Computed values

| Crystal | System | Method | Remark | Quadrupole coupling C_Q of ⁶⁷Zn [MHz] |
|---|---|---|---|---|
| low-density amorphous structure of InGaZnO4 at 4.75 grams per cubic centimetre | Zn atom (bonded to 4 O; 3.84 Å from the defect) at interstitial H (charge -1; as a hydroxyl; nearest metals Ga at 2.6 Å, In at 2.9 Å, In at 3.0 Å, Ga at 3.8 Å and Zn at 3.8 Å) | LAK on r2SCAN geometries | such values missed their lab check; a learned potential made the glass; metals trap two of the electrons, and in HSE06 such forms are almost never as stable as charge +1; the sign means little, as η is near 1 | -19.3 |